Formula  Case  Theory  Remark  Result
non-crystalline In–Ga–Zn oxide with [In]:[Ga]:[Zn] = 3:1:2  O atom (of a hydroxyl; neighbours In at 2.17 Å (which has 6 O), In at 2.19 Å (5 O); H at 0.981 Å; 0.98 Å from the defect) at interstitial H (charge -1; as a hydroxyl; nearest metals In at 2.6 Å, In at 2.7 Å, In at 3.0 Å, In at 3.0 Å and In at 3.1 Å)  r²SCAN ΔSCF  a learned potential made the glass; the structure isn't a minimum in HSE06; it may ionize in a larger cell; metals trap two of the electrons, and in HSE06 such forms are almost never as stable as charge +1; includes a lasting rearrangement of the glass; without the cell's charged background, about 0.2 eV higher per unit of positive charge  O 1s BE shift vs. mean O BE of the defect-free film 1.06 eV
amorphous InGaZnO4  O atom (neighbours Ga at 1.83 Å (which has 4 O), Zn at 1.97 Å (4 O), Zn at 2.04 Å (4 O), In at 2.41 Å (5 O); 2.52 Å from the defect) at interstitial H (charge -1; as H on metal; nearest metals In at 1.9 Å, Zn at 2.1 Å, Ga at 2.1 Å, Zn at 2.3 Å and In at 3.1 Å)  LAK ΔSCF on r²SCAN geometries  not checked against measurements; a learned potential made the glass; usually not the lowest form at this charge; without the cell's charged background, about 0.2 eV higher per unit of positive charge  O 1s BE shift vs. mean O BE of the defect-free film 0.13 eV
clean NiAl(110) surface  O atom (in CO; bonded to C) of reacted COS (split into CO (on Ni) and S (on Al and Ni)), adsorbed at an areal density of 1.08/nm²  RPBE ΔSCF on r²SCAN+rVV10 geometries  not checked against measurements; other products may be lower  O 1s BE shift (after adding the work function of the surface without adsorbates, reference: O attached to C in COS vapor) -3.32 eV
Si(001)–SiO₂ interface model 3  O atom (bonded to 2 Si at 1.61 to 1.68 Å with an angle of 134°; 3.3 Å from the defect's centre; 0.8 Å into the amorphous SiO2 from the interface) at a Si dangling bond (backed by three Si) (charge -1; 0.6 Å into the Si from the interface) in a stack  HSE06 ΔSCF  atoms' shifts narrowly missed their lab check; one small model of the interface  O 1s CLS vs. the same atom with the defect absent -0.59 eV
non-crystalline In–Ga–Zn oxide with [In]:[Ga]:[Zn] = 1:3:2  O atom (neighbours Ga at 1.81 Å (which has 4 O), Zn at 1.98 Å (4 O), Ga at 2.04 Å (5 O); 2.53 Å from the defect) at interstitial H (charge -1; as H on metal; nearest metals Zn at 1.7 Å, Zn at 1.7 Å, Zn at 2.4 Å, Zn at 3.1 Å and In at 3.1 Å)  HSE06 ΔSCF on r²SCAN geometries  not checked against measurements; a learned potential made the glass; usually not the lowest form at this charge; without the cell's charged background, about 0.2 eV higher per unit of positive charge  O 1s BE shift vs. mean O BE of the defect-free film -0.05 eV
amorphous indium zinc oxide with an atomic In:Zn ratio of 1:1  O atom (neighbours Zn at 1.93 Å (which has 5 O), In at 2.12 Å (6 O), In at 2.15 Å (6 O), In at 2.27 Å (6 O)), defect-free quenched configuration #3  LAK ΔSCF on r²SCAN geometries  not checked against measurements; a learned potential made the glass  O 1s BE shift vs. mean O BE of the defect-free film -0.14 eV
m-HfO₂(001) on a-SiO₂  O atom (bonded to 2 Hf at 2.03 to 2.07 Å and 1 La at 2.27 Å; bonded to the added La; 2.0 Å into the monoclinic HfO2 from the interface) at an O vacancy with 2 La in place of 2 Hf beside it (charge -2; 1.0 Å into the monoclinic HfO2 from the interface) in a stack  r²SCAN ΔSCF on HSE06 geometries  atoms' shifts narrowly missed their lab check; one small model of the interface; includes a wider rearrangement of the stack  O 1s CLS vs. the same atom with the defect absent -0.67 eV
non-crystalline SiO₂ carrying 4.1 OH per nm² of surface  O atom (in a molecule with no bond to the surface; bonded to H and C; donating an H bond to O) of intact adsorbed acetylacetone (enol), adsorbed at an areal density of 0.69/nm²  HSE06 ΔSCF on r²SCAN+rVV10 geometries  not checked against measurements; one small patch, and a learned potential made the glass; the surface is metastable, as it has a lower form  core-level O 1s binding-energy shift (relative to O bonded to H and C in gaseous Hacac) 0.09 eV